Calculations on rhombohedral In3AlP2As2 in R3m, #160 (with the lattice vectors of Ga3AlP2As2) with r2SCAN yield a mean distance to the closest neighbouring atom of 2.376 Å and a ⟨d⟩ from the In site to its 4 NNs of 2.437 Å.
Calculations on rhombohedral Sr2MgAl in R3m, #160 (with the lattice vectors of Sr2MgZn) with r2SCAN yield a mean distance to the closest neighbouring atom of 3.101 Å and a ⟨d⟩ from the Al site to its 3 NNs of 2.729 Å.
Calculations on orthorhombic SrSnO3 in Cmcm, #63 (with the lattice vectors of CaSnO3) with r2SCAN yield a mean distance to the closest neighbouring atom of 2.128 Å and a ⟨d⟩ from the Sr site to its 8 NNs of 2.520 Å.
Calculations on monoclinic CaAl2O4 in P2_1/m, #11 (biaxially strained by +1.6% in the (001) plane, cell otherwise fixed) with HSE06 yield a mean distance to the closest neighbouring atom of 1.959 Å, a minimum first-shell distance around O of 1.879 Å and a distance from oxygen to the furthest atom in its first coordination sphere of 1.995 Å.
With PBEsol, we obtain for CsSnGaF6 in P1 (-2.4% uniaxial strain along [001]) (remark: doubtful) a mean distance to the closest neighbouring atom of 2.055 Å and a minimum first-shell distance around F of 1.848 Å.
With r2SCAN, we obtain for cubic Ba3Ca in Fm-3m, #225 (with the lattice vectors of Ba3Sr) a mean distance to the closest neighbouring atom of 4.334 Å and a ⟨d⟩ from the Ca site to its 8 NNs of 4.334 Å.
Calculations on tetragonal La2Pd2PSbO2 in P4mm, #99 (with the lattice vectors of La2Pd2PAsO2) with PBEsol yield a mean distance to the closest neighbouring atom of 2.391 Å and a ⟨d⟩ from the Sb site to its 4 NNs of 2.615 Å.
With r2SCAN, we obtain for AgCuSb in F-43m (-4.5% biaxial strain in the (001) plane, other dimensions held) a mean distance to the closest neighbouring atom of 2.587 Å, a minimum first-shell distance around Sb of 2.587 Å and a distance from antimony to the furthest atom in its first coordination sphere of 2.587 Å.
Calculations on Pb7SnSe8 in P4/mmm (on the lattice of Pb7SnS8) with r2SCAN yield a mean distance to the closest neighbouring atom of 2.969 Å and a ⟨d⟩ from the Se site to its 6 NNs of 2.981 Å.
Calculations on hexagonal V2GaC in P6_3/mmc, #194 (biaxially strained by +3% in the (0001) plane, cell otherwise fixed) with r2SCAN yield a mean distance to the closest neighbouring atom of 2.216 Å, a minimum first-shell distance around Ga of 2.742 Å and a distance from gallium to the furthest atom in its first coordination sphere of 3.005 Å.
With r2SCAN, we obtain for hexagonal Rb2AuCuTe2 in P-6m2, #187 (with the lattice vectors of K2AuCuTe2) a mean distance to the closest neighbouring atom of 2.979 Å and a ⟨d⟩ from the Rb site to its 12 NNs of 3.632 Å.
With r2SCAN, we obtain for VCu in Pm-3m (on the lattice of VRu) a mean distance to the closest neighbouring atom of 2.586 Å and a ⟨d⟩ from the Cu site to its 8 NNs of 2.586 Å.
With r2SCAN, we obtain for ZrNbC in P-62m (on the lattice of ZrWC) a mean distance to the closest neighbouring atom of 2.434 Å and a ⟨d⟩ from the Nb site to its 12 NNs of 2.687 Å.
With HSE06, we obtain for K2Pt3Se4 in Fmmm (on the lattice of Rb2Pt3Se4) a mean distance to the closest neighbouring atom of 2.757 Å and a ⟨d⟩ from the K site to its 15 NNs of 3.819 Å.
Calculations on tetragonal Ti2NbMg in P4/mmm, #123 (with the lattice vectors of Ti2NbIn) with r2SCAN yield a mean distance to the closest neighbouring atom of 2.828 Å and a ⟨d⟩ from the Mg site to its 14 NNs of 3.129 Å.
Calculations on monoclinic LaAlTe2 in Pm, #6 (uniaxial ε_[001] = -3.6%, ε⊥ = 0) with HSE06 yield a mean distance to the closest neighbouring atom of 2.829 Å, a minimum first-shell distance around Al of 2.638 Å and a distance from aluminum to the furthest atom in its first coordination sphere of 2.820 Å.
With r2SCAN, we obtain for MoP in P-6m2 (+3% shear strain between [0001] and [11-20]) a mean distance to the closest neighbouring atom of 2.422 Å, a minimum first-shell distance around Mo of 2.422 Å and a distance from molybdenum to the furthest atom in its first coordination sphere of 2.485 Å.
Calculations on zinc-blende ZnTe ([110]–[001] shear strain: +1.5%) with r2SCAN yield a mean distance to the closest neighbouring atom of 2.641 Å, a minimum first-shell distance around Zn of 2.641 Å and a distance from zinc to the furthest atom in its first coordination sphere of 2.654 Å.
With r2SCAN, we obtain for tetragonal LaNiSb2 in P4/nmm, #129 (biaxially strained by +1% in the (110) plane, cell otherwise fixed) a mean distance to the closest neighbouring atom of 2.885 Å, a minimum first-shell distance around La of 3.319 Å and a distance from lanthanum to the furthest atom in its first coordination sphere of 3.708 Å.
With r2SCAN, we obtain for V6AlGa in Pm-3 (on the lattice of V6AlSn) a mean distance to the closest neighbouring atom of 2.485 Å and a ⟨d⟩ from the Ga site to its 12 NNs of 2.722 Å.
With HSE06, we obtain for Mg3VO4 in P2/c (-3.6% biaxial strain in the (100) plane, other dimensions held) a mean distance to the closest neighbouring atom of 2.036 Å, a minimum first-shell distance around Mg of 2.016 Å and a distance from magnesium to the furthest atom in its first coordination sphere of 2.077 Å.
Calculations on tetragonal CdGa2Se4 in P-42m, #111 (with the lattice vectors of MgGa2Se4) with PBEsol yield a mean distance to the closest neighbouring atom of 2.454 Å and a ⟨d⟩ from the Cd site to its 4 NNs of 2.600 Å.
With r2SCAN, we obtain for cubic Hf2LiGa in Fm-3m, #225 (with the lattice vectors of Hf2CuGa) a mean distance to the closest neighbouring atom of 2.822 Å and a ⟨d⟩ from the Li site to its 8 NNs of 2.822 Å.
Calculations on Ca2HfZrAs4 in P2/m (on the lattice of Ca2HfZrP4) with r2SCAN yield a mean distance to the closest neighbouring atom of 2.724 Å and a ⟨d⟩ from the As site to its 6 NNs of 2.768 Å.
With HSE06, we obtain for rhombohedral ZnAl4Sb4S in R3m, #160 ([0001]–[1-100] shear strain: +1.12%) a mean distance to the closest neighbouring atom of 2.560 Å, a minimum first-shell distance around Zn of 2.582 Å and a distance from zinc to the furthest atom in its first coordination sphere of 2.607 Å.
Calculations on tetragonal Ru2Ge3 (biaxially strained by +3% in the (001) plane, cell otherwise fixed) with r2SCAN yield a mean distance to the closest neighbouring atom of 2.462 Å, a minimum first-shell distance around Ru of 2.436 Å and a distance from ruthenium to the furthest atom in its first coordination sphere of 2.745 Å.
With r2SCAN+D3(BJ), we obtain for ZrHf2SSe5 in P3m1 (on the lattice of ZrPt2SSe5) a mean distance to the closest neighbouring atom of 2.612 Å and a ⟨d⟩ from the Hf site to its 6 NNs of 2.606 Å.
With r2SCAN, we obtain for orthorhombic ZrRh in Pnma, #62 (with the lattice vectors of ZrAl) a mean distance to the closest neighbouring atom of 2.706 Å and a ⟨d⟩ from the Rh site to its 12 NNs of 3.038 Å.
With r2SCAN, we obtain for rhombohedral CaSe in R3m, #160 (with the lattice vectors of SrSe) a mean distance to the closest neighbouring atom of 3.131 Å and a ⟨d⟩ from the Ca site to its 6 NNs of 3.152 Å.
With PBEsol, we obtain for tetragonal MgCd2S2Se in I-4m2, #119 (with the lattice vectors of MgZn2S2Se) a mean distance to the closest neighbouring atom of 2.375 Å and a ⟨d⟩ from the Cd site to its 4 NNs of 2.452 Å.
With r2SCAN, we obtain for RbKAlF5 in Pmmm (+1.5% shear strain between [010] and [100]) a mean distance to the closest neighbouring atom of 2.061 Å, a minimum first-shell distance around Al of 1.788 Å and a distance from aluminum to the furthest atom in its first coordination sphere of 1.860 Å.
With r2SCAN, we obtain for orthorhombic Sn4Se3Te in Cmmm, #65 (with the lattice vectors of Pb4Se3Te) a mean distance to the closest neighbouring atom of 3.103 Å and a ⟨d⟩ from the Sn site to its 6 NNs of 3.135 Å.